Computed values

A neutral silicon-on-scandium antisite (Si_Sc) in Sc3Si5 (P31m, No. 157) (24-atom cell, Sc-rich) was studied in r²SCAN+D3(BJ), where its formation energy equals 4.9 eV.
A neutral Cu-on-Al antisite (next to 2 Al, 4 Cu, 3 Nb and 3 Ta) in TaNbCu2Al2 (Amm2) (36-atom cell, from the pure elements) was studied in r²SCAN+D3(BJ)+SOC, where its formation energy equals 1.3 eV.
A neutral antimony vacancy (V_Sb) (site 1 of 4) in InGa6As3Sb4 (Imm2, No. 44) (28-atom cell, from the pure elements) was studied in HSE06 (remark: doubtful: it includes the strain energy of another functional's geometry), where its formation energy equals 2.4 eV.
Within LDA, a neutral Ni vacancy (12-fold site) in Ni6BSi2 (P31m) (27-atom cell, from the pure elements) (remark: doubtful: it includes the strain energy of another functional's geometry) is found to have a formation energy of 1.9 eV.
A neutral hafnium-on-vanadium antisite (Hf_V) in HfVO4 (P2/c, No. 13) (24-atom cell, from the pure elements) was studied in r2SCAN, where its formation energy equals -2.6 eV.
Within PET-MAD-S 1.6 (machine-learned potential), a neutral rhodium-on-ruthenium antisite (Rh_Ru) (site 2 of 4) in TaRu2RhAl2 (P4mm, No. 99) (48-atom cell, from the pure elements) is found to have a formation energy of -0.3 eV.
A neutral Al vacancy in TiWMoAl (F-43m) (32-atom cell, from the pure elements) was studied in optB86b-vdW (remark: doubtful: it includes the strain energy of another functional's geometry), where its formation energy equals 1.8 eV.
A neutral platinum vacancy (V_Pt) in Pt3Pd3GeSi2 (P3, No. 143) (27-atom cell, from the pure elements) was studied in r²SCAN+SOC (remark: doubtful: it includes the strain energy of another functional's geometry), where its formation energy equals 1.3 eV.
A neutral Si vacancy (next to 2 Mo, 5 Si and 3 Ta) in TaMo2Si6 (C222) (36-atom cell, from the pure elements) was studied in HSE06 (remark: doubtful: it includes the strain energy of another functional's geometry), where its formation energy equals 2.1 eV.
Within PBEsol, a neutral sodium vacancy (V_Na) (site 2 of 2) in Na2InBiI6 (R3, No. 146) (40-atom cell, from the pure elements) is found to have a formation energy of 2.5 eV.
Within r2SCAN, a neutral antimony-on-tin antisite (Sb_Sn) in Sc5Sn2Sb (I4/mcm, No. 140) (32-atom cell, from the pure elements) is found to have a formation energy of -0.6 eV.
A neutral interstitial hydrogen atom (H_i) in ZrVSi2O7 (C2, No. 5) (33-atom cell, from the pure elements) was studied in r2SCAN, where its formation energy equals 1.4 eV.
A neutral silver vacancy (V_Ag) in AgCu2 (Fd-3m, No. 227) (24-atom cell, Ag-rich) was studied in PET-OMat-S (machine-learned potential), where its formation energy equals 1.2 eV.
Within r²SCAN+rVV10, the neutral iron self-interstitial (Fe_i) in FeCl4 (Cmmm, No. 65) (30-atom cell, Cl-rich) (remark: doubtful) is found to have a formation energy of -1.2 eV.
Within optB86b-vdW, a neutral Cu interstitial in Mg2ZnN2 (C2/m) (40-atom cell, from the pure elements) (remark: doubtful: it includes the strain energy of another functional's geometry) is found to have a formation energy of 2.0 eV.
Within HSE06, a neutral Ca interstitial in CaRuO4 (I41) (24-atom cell, from the pure elements) (remark: doubtful: it includes the strain energy of another functional's geometry) is found to have a formation energy of -2.7 eV.
The neutral tin self-interstitial (Sn_i) in SnGe4Si7 (P3m1, No. 156) (36-atom cell, from the pure elements) was studied in mBEEF (remark: doubtful: it includes the strain energy of another functional's geometry), where its formation energy equals 3.5 eV.
A neutral Zr-on-Hf antisite in HfZr4C5 (I4/mmm) (50-atom cell, from the pure elements) was studied in SOGGA (remark: doubtful: it includes the strain energy of another functional's geometry), where its formation energy equals 0.2 eV.
Within PBEsol, a neutral aluminum vacancy (V_Al) in Ca4Cu3Al (Pmm2, No. 25) (32-atom cell, from the pure elements) is found to have a formation energy of 0.7 eV.
A neutral hydrogen vacancy (V_H) in BaP2O4H4 (Ccce, No. 68) (44-atom cell, from the pure elements) was studied in BEEF-vdW (remark: doubtful: it includes the strain energy of another functional's geometry), where its formation energy equals 1.3 eV.
A neutral Sc vacancy (site 2 of 3) in Sc2InN3 (P4/mmm) (48-atom cell, from the pure elements) was studied in SevenNet-0 (machine-learned potential), where its formation energy equals 6.5 eV.
Within r²SCAN+SOC, a neutral zinc vacancy (V_Zn) in TiRuZn (I4mm, No. 107) (27-atom cell, from the pure elements) (remark: doubtful: it includes the strain energy of another functional's geometry) is found to have a formation energy of 2.3 eV.
Within PBEsol, a neutral phosphorus vacancy (V_P) (site 2 of 4) in Ga6P4AsSb (Pm, No. 6) (24-atom cell, from the pure elements) is found to have a formation energy of 2.7 eV.
Within LDA, the neutral oxygen self-interstitial (O_i) in Sr2MoAlO6 (Fm-3m, No. 225) (40-atom cell, from the pure elements) (remark: doubtful: it includes the strain energy of another functional's geometry) is found to have a formation energy of 0.3 eV.
Within vdW-DF2, a neutral Hf vacancy in HfZrPd2Cu2Al2 (P-4m2) (32-atom cell, from the pure elements) (remark: doubtful: it includes the strain energy of another functional's geometry) is found to have a formation energy of 0.6 eV.
Within HSE06, a neutral Ge-on-Al antisite in Co2Al2Ge (P-3m1) (30-atom cell, from the pure elements) (remark: doubtful: it includes the strain energy of another functional's geometry) is found to have a formation energy of 0.2 eV.
Within r2SCAN, a neutral tin-on-lithium antisite (Sn_Li) in LiSnAs (R-3m, No. 166) (24-atom cell, from the pure elements) is found to have a formation energy of 2.7 eV.
A neutral molybdenum-on-titanium antisite (Mo_Ti) (site 3 of 3) in Ti5MoZn4 (P4/mmm, No. 123) (40-atom cell, from the pure elements) was studied in HSE06 (remark: doubtful: it includes the strain energy of another functional's geometry), where its formation energy equals 0.3 eV.
Within PBEsol, a neutral antimony vacancy (V_Sb) in In3As2Sb (P63mc, No. 186) (36-atom cell, from the pure elements) is found to have a formation energy of 1.7 eV.
A neutral interstitial hydrogen atom (H_i) in In5Al2PAs6 (Imm2, No. 44) (28-atom cell, from the pure elements) was studied in LDA (remark: doubtful: it includes the strain energy of another functional's geometry), where its formation energy equals 1.4 eV.
A neutral fluorine vacancy (V_F) in GaF3 (R-3c, No. 167) (32-atom cell, F-rich) was studied in r2SCAN, where its formation energy equals 5.9 eV.
Within PBEsol, a neutral palladium vacancy (V_Pd) in PdAgS4 (P2/c, No. 13) (24-atom cell, from the pure elements) (remark: doubtful: the cell's symmetry or starting geometry may have kept it from a lower structure) is found to have a formation energy of 2.0 eV.